HfF₄(100) with an extra HfF₄ formula unit, reaction Hf(HCOO)4* → Hf(HCOO)4(g) at the added Hf atom (originally bonded to 6 F), 1.52 nm² slab cell; rev-vdW-DF2//r²SCAN+rVV10 (remark: not checked against measurements); E_des of the etch product 2.87 eV
thermal ALD of Mo2N on Mo/N-terminated β-Mo2N(001) from MoF5, then NH3, then H2, doses: 10 Pa for 2 s then 100 Pa for 10 s then 100 Pa for 10 s, with 5 s purges; a mean-field microkinetic model on r²SCAN+rVV10//rev-vdW-DF2 (worse than guessing on published processes) (remark: this model missed its lab check; the model lacks some of a nitride's states, so a lack of growth may be false; growth from the precursor alone may be false; saturation is unsure, as dense layers rebuild the surface; no growth of Mo2N; that may be false, as this functional puts deposition too far uphill); net Mo loading per cycle at T = 100 °C 0.00 atoms/nm²; net N loading per cycle at T = 100 °C 0.00 atoms/nm²; net Mo loading per cycle at T = 200 °C 0.00 atoms/nm²; net N loading per cycle at T = 200 °C 0.00 atoms/nm²
SiCl₄(ads) → SiCl₃(ads) + Cl(ads) over F-precovered (12.3 per nm²) Ru/Si-terminated RuSi(110) of the CsCl type, slab cell with a surface area of 0.97 nm²; harmonic transition-state theory on RPBE//rev-vdW-DF2 (remark: the surface itself rearranges; the layer rearranges into a lower form than its reference; an adsorbed state may be short-lived; the layer has a lower arrangement that the search missed; counts from the reactant's rearranged layer; the top may be too high, as its layer is in a higher form than the reactant's; may include a further rebuilding of the surface; only an estimate, as no saddle converged; DFT didn't follow the whole path; the reactant is unbound in this method, so this means little); log10 of the forward rate constant in s⁻¹ at 200 °C -45.7; log10 of the forward rate constant in s⁻¹ at 300 °C -35.9; log10 of the forward rate constant in s⁻¹ at 400 °C -29.0
Ta migration along the fcc Rh Σ11 (113)[11̄0] symmetric tilt GB; RPBE (remark: the same calculation in r2SCAN missed its lab check); Q along [11̄0] (formation + migration) 2.16 eV; Q along [332̄] (formation + migration) 3.11 eV; activation energy in the easiest direction minus the bulk value -1.29 eV; minimum Qgb plus segregation energy, relative to lattice diffusion -1.31 eV
gaseous MgCl(SMe), name: chloro(methanethiolato)magnesium; binary-encounter-Bethe (BEB) theory on G0W0 levels//ωB97X-D3(BJ) (remark: not checked against measurements); electron-impact TICS at 70 eV 13.6 Å²; electron-impact TICS at 100 eV 12.7 Å²; electron-impact TICS at 200 eV 9.44 Å²; electron-impact TICS at 500 eV 5.28 Å²; electron-impact TICS at 1000 eV 3.13 Å²
A-type La₂O₃, pair made of hydrogen at an interstitial site and lanthanum-site strontium (Hᵢ–Sr_La), charge -1, spin 1/2, about Cs symmetry, nucleus: Sr with 7 O at 2.44 to 2.87 Å and 1 H at 2.71 Å, part of the defect, 2.71 Å from the atom with the most spin; DD-PBE0 on HSE06 geometries (remark: this charge is never the stable one); nuclear quadrupole coupling constant of ⁸⁷Sr 51.1 MHz; ∫(ρ↑ − ρ↓) dV over the atom's Voronoi cell -0.002 electrons
(V_O + F) near the interface of GaN(0001) with overlying Al₂O₃, 1.1 Å into amorphous Al₂O₃ from interface 1 (Ga face, (0001), of GaN); HISS (remark: one site in one model; includes a wider rearrangement of the stack; not checked against measurements); F binding energy at fixed charge state q = +1 (free-atom reference, positive = bound) 6.61 eV
α-cristobalite SiO₂(101) surface with 4.9 single silanol groups per nm², band of the O-H stretch of OH bonded to C and Hf (one mode per cell) at the reacting site after the step O-HfCl3* + glycol → O-HfCl2(OCH2CH2OH)* + HCl (earlier: HfCl4 binds at O-H and loses Cl as HCl), 1.6 nm² per periodic cell; PBEsol (remark: not checked against measurements; another conformer than in r2SCAN+rVV10; the product may have lower forms); absolute IR intensity A per cell (E-field perpendicular to the surface) 33 km/mol
β-Ga₂O₃, pair made of gallium-site lithium and gallium-site beryllium (Li_Ga–Be_Ga), charge -2, spin 1/2, on the Ga site with 4 O at a mean 1.84 Å and the Ga site with 6 O at a mean 2.00 Å, about C1 symmetry, nucleus: Ga with 4 O at 1.82 to 1.86 Å, 3.57 Å from the atom with the most spin; DD-PBE0 on HSE06 geometries; ⁶⁹Ga quadrupolar coupling constant CQ -20.5 MHz; ∫(ρ↑ − ρ↓) dV over the atom's Voronoi cell -0.001 electrons
zircon (ZrSiO₄), zirconium vacancy defect (v_Zr), total magnetization (μB): 1 for q = -1, 0 for q = -2; HISS (remark: one charge is never the lowest (negative U); from an extrapolated curve; such barriers missed their lab check, and real ones can be far lower); classical h⁺ capture barrier (CCD curve crossing, q_initial = -2) 0.06 eV
amorphous In-Ga-Zn oxide (In:Ga:Zn = 4:1:1), O atom (bonded to 3 In; 3.42 Å from the defect) at interstitial H (charge +1; as a hydroxyl; nearest metals Zn at 2.5 Å, In at 2.6 Å, In at 2.6 Å, In at 3.3 Å and Zn at 3.4 Å); LAK on r²SCAN geometries (remark: such values missed their lab check; a learned potential made the glass); ¹⁷O quadrupolar coupling constant C_Q 3.46 MHz
cubic Y2O3 in Ia-3, Al on Y's site next to interstitial H, charge 0, spin 1/2, on the Y site with 6 O at a mean 2.28 Å, about C1 symmetry; r²SCAN on HSE06 geometries (remark: this charge is never the stable one); summed spin population Σρ(Al) 0.00 electrons; summed spin population Σρ(H) 0.53 electrons; summed spin population Σρ(O) 0.45 electrons; summed spin population Σρ(Y) 0.02 electrons
amorphous In-Ga-O with In:Ga = 1:5, O atom (bonded to 3 Ga; 2.02 Å from the defect) at an O vacancy (charge 0; the missing O was bonded to 3 Ga; nearest metals Ga at 1.5 Å, Ga at 1.6 Å, Ga at 2.1 Å, Ga at 3.3 Å and Ga at 3.4 Å); r2SCAN (remark: not checked against measurements; a learned potential made the glass; with the core hole its sign may differ); initial-state chemical shift of the O 1s binding energy from its mean in the defect-free film 0.17 eV; defect-induced initial-state shift in the O 1s binding energy of the same atom 0.34 eV
α-quartz GeO₂, vacancy-assisted diffusion of substitutional carbon on oxygen sites, path: the lowest for long-range travel, charge 0; PBEsol (remark: a rival form or path lies close; the supercell may bias an open shell's anisotropy; not checked against measurements); biaxial strain sensitivity of the activation energy for migration, (001) plane, tension positive 10 meV/%; min. dE_m/dε over orientations (uniaxial stress ∥ [100], tensile ε > 0) -3 meV/%; highest change in migration barrier per unit tensile strain over all orientations, uniaxial stress along [100] 10 meV/%
cubic CoSi in P2₁3, #198, bound He–vacancy pair, with the vacancy on the Si site,; PBEsol on rescaled r²SCAN geometries (remark: not checked against measurements); common logarithm of the vacancy content per matrix atom that puts half of the He in He–vacancy complexes at 100 °C -51.0; common logarithm of the vacancy content per matrix atom that puts half of the He in He–vacancy complexes at 400 °C -28.2; common logarithm of the vacancy content per matrix atom that puts half of the He in He–vacancy complexes at 800 °C -17.6
gas-phase dissociation WHEt5 → WHEt4 + C2H5; r²SCAN-D4//ωB97X-D3(BJ) (remark: not checked against measurements); bond strength (BDE, 0 K) 1.39 eV